Computed values

niobium trialuminide (I4/mmm, no. 139), interstitial boron diffusion
functional: r2SCAN meta-GGA
remark: not checked against measurements
Em in the (001) plane (w/o ZPE): 2.33 eV
(001) in-plane migration barrier with zero-point correction: 2.27 eV